- TiSi2O6 (amorphous), one He atom, most favorable site in one cell, center to nearest glass atom 2.76 Å before insertion, shortest contact after insertion 2.84 Å for He–O: r²SCAN on r²SCAN+rVV10 geometries (remark: not checked against measurements; a learned potential made the glass; bonds of the glass change; counted from a lower form of the glass) solution energy (from the free gas, negative if bound) 0.01 eV
- wurtzite GaN [P6_3mc], Si–Sc complex (Si(Ga)–Sc(Ga)), charge +1, C1 symmetry, local vibrational mode: the 5th highest of 7, in a phonon gap: r²SCAN (remark: its lab check passed, but had no case like this) isotope shift of the harmonic wavenumber (³⁰Si in place of ²⁸Si at the defect's Si) -5.5 cm-1
- SiOₓ (amorphous, x = 1.75, cell formula Si40O70), reaction Si-Si + HBr → Si-Br + H-Si of one molecule with one Si-Si bond, selected typical bond: 2.35 Å, target Si coordination: 3 O and 1 Si, leaving Si coordination: 3 O and 1 Si, angles to the bond at the leaving atom: 106°, 109°, 117°: r²SCAN+rVV10 (remark: the glass is a bond-switching model) zero-point correction to the energy of the molecule beside the bond before it reacts (relative to the free gas and the empty glass) 0.05 eV
- clean amorphous HfO2 after replacing O with 2 Br at 0.8 nm⁻², recoil ejection of Hf from the surface, kick along the outward normal to Hf, 5 Hf-O and 1 Hf-Br bonds to the surface, 1.65 Å below the highest atom, 1.19 nm² cell at 0 K: HSE06 on r²SCAN geometries (remark: not checked against measurements; a learned potential made the glass) frozen-atom removal energy (to take neutral Hf far away with every atom frozen) 23.52 eV
- 4H-SiC [P63mc], Rh on C's site, 4H polytype, quasi-cubic (k) C site, charge -1, Rh relaxed off the site: r²SCAN distance from Rh to Si (the 3 nearest Si among the neighbors of Rh and of its starting site) 2.22 Å, stretching force constant between Rh and Si (the 3 nearest Si among the neighbors of Rh and of its starting site) 13.0 eV/Å², distance from Rh to Si (the 4th nearest Si among the neighbors of Rh and of its starting site) 2.25 Å, stretching force constant between Rh and Si (the 4th nearest Si among the neighbors of Rh and of its starting site) 12.3 eV/Å²
- clean (100) facet of the cubic polymorph of TaN (distorted structure), intact adsorbed BuSH, adsorption density 0.65 nm⁻²: r²SCAN on r²SCAN+rVV10 geometries (remark: the thin slab distorts; the surface is metastable, as it has a lower form) work function with the adsorbate 2.73 eV
- α-quartz SiO2 [P3_221], Si-site Tc (Tc(Si)), charge +1, spin 1, about C2 symmetry, nucleus: O with 2 Si at 1.60 to 1.62 Å, 4.1 Å from the atom with the most spin, mean of 2 alike: PBEsol on HSE06 geometries isotropic ¹⁷O hyperfine coupling a -1.10 MHz, axial ¹⁷O hyperfine coupling b (A∥ = a + 2b) -0.39 MHz, quadrupole coupling eQVzz/h of ¹⁷O -4.96 MHz, net spin on the atom (in its Voronoi cell) 0.004 electrons
- a-In-Ga-O (cation ratio In:Ga = 1:1), O atom (neighbours Ga at 1.87 Å (which has 4 O), In at 2.22 Å (6 O), In at 2.23 Å (5 O), In at 2.45 Å (6 O)), sample 5, generated by quenching, no defect introduced, smeared by 1 eV, energy axis anchored to the peak position measured for ZnO: r²SCAN with half a core hole (remark: such values missed their lab check; a learned potential made the glass) onset of the O K-edge absorption (where the cross-section reaches 0.25 Mb) 531.77 eV, centroid of the O K-edge absorption (over 528 to 548 eV) 538.71 eV, peak energy of the O K-edge absorption (1st of 4 peaks) 533.7 eV, peak energy of the O K-edge absorption (2nd of 4 peaks) 535.6 eV, peak energy of the O K-edge absorption (3rd of 4 peaks) 538.3 eV, peak energy of the O K-edge absorption (4th of 4 peaks) 547.1 eV